Computed values

TiSn2SiO8 (space group P-1, #2) | MS2 (remark: doubtful: it includes the strain energy of another functional's geometry) | formation enthalpy -2.3 eV/atom
Ru6GeAs (space group R-3m, #166) | LAK (remark: doubtful: it includes the strain energy of another functional's geometry) | formation enthalpy 0.2 eV/atom
GeS2, sheet, -0.8% biaxial strain in its plane | DFT-PBEsol (remark: without LO-TO splitting) | maximum zone-center phonon frequency (no LO-TO splitting) 470 cm⁻¹
GaAl5N6 (space group R3, #146) | DFT-PBE | bulk modulus B0 191 GPa
In3P2As (space group Imm2, #44) | PET-OMat-S (machine-learned potential) | V/N 27 A^3/atom
In2NSb (space group Cm, #8), -2.4% uniaxial strain along [100] | DFT (r2SCAN) (remark: doubtful: the average over energy may be far from the value at the Fermi level itself, and can even change the other way) | electronic density of states near the Fermi level (within about 0.2 eV) 0.149 states/eV per atom
PtCuAl (space group I4mm, #107) | DFT-PBEsol | V/N 13 A^3/atom
MgNi3O4 (space group R-3m, #166), at 6 GPa | PW91 | highest spin moment of any atom 1.333 Bohr magnetons
W4MoN5 (space group P-6m2), +1.6% biaxial strain in the (0001) plane | DFT-PBEsol | V/N 10 A^3/atom
Al3Ga3P2As4 (space group Cm, #8) | GFN1-xTB (tight binding) | ΘD (elastic) 333.4 K
ScB5P6 (space group Amm2) | PBE+D3(BJ) | V/N 16 A^3/atom
TiTaNbC3 (space group I4mm, #107) | DFT-PBEsol | formation enthalpy -0.8 eV/atom
ZnSO4 (space group F-43m), at 1.5 GPa | HSE06@PBE | computed band gap 6.4 eV
ordered YSc0.5In0.5N2 (space group P2/m, #10), -1.6% biaxial strain in the (001) plane | DFT-PBE | orientationally averaged effective hole mass (harmonic average) 0.452 mₑ
cubic Laves phase NbCr2, -1% biaxial strain in the (111) plane | DFT-PBE | electronic density of states near the Fermi level (within about 0.2 eV) 1.095 states/eV per atom | elastic strain energy 3.074 meV/atom | mean in-plane stress σ∥ (positive = tensile) -3.272 GPa
Sc2Pb2CP2 (space group P-6m2, #187) | PET-OMAD-S (machine-learned potential) | bulk modulus B0 55 GPa
Au2PdSn3 (space group P-3m1, #164) | MACE-MPA-0 (machine-learned potential) | formation enthalpy -0.3 eV/atom
InBiSe (space group P3m1, #156), +1.6% biaxial strain in the (0001) plane | PBE+D3(BJ) | V/N 28 A^3/atom
InTe, sheet, on the lattice of InSe | DFT-PBEsol | electron affinity χ 3.7 eV
Ta3Te4 (space group P63/m, #176) | DFT (r2SCAN) | crystallographic density Dx 9.534 g/cm³ | average nearest-neighbour interatomic distance 2.812 angstrom | unit-cell parameter a 10.80 angstrom | c 3.629 angstrom | average distance from the Ta site to its 8 nearest neighbors 2.880 angstrom
TiCoAgAl (space group P4mm, #99) | DFT-PBEsol | V/N 14 A^3/atom
SnF2 (space group P41212), started as P212121 | DFT (LDA) | computed band gap 3.1 eV
HfNbTi2O8 (space group Cm, #8), +1.6% biaxial strain in the (100) plane | SevenNet-l3i5 (machine-learned potential) | V/N 14 A^3/atom
Al2CoCu (space group P4/mmm, #123), +1.6% uniaxial strain along [110] | DFT-PBEsol | V/N 12 A^3/atom